Calculated properties

## freestanding (110)-oriented rutile TiO2 (P42/mnm) film 6 cation layers thick, 2×1 cell, bare, doped with 2 Dy for Ti and 1 O vacancy per 38 Å² cell, dopants in the middle layers
one-shot HSE06 on r2SCAN+rVV10 orbitals and geometries results
remark: not checked against measurements
solution energy (taking up bixbyite Dy2O3 and giving off rutile TiO2): 0.698 eV per Dy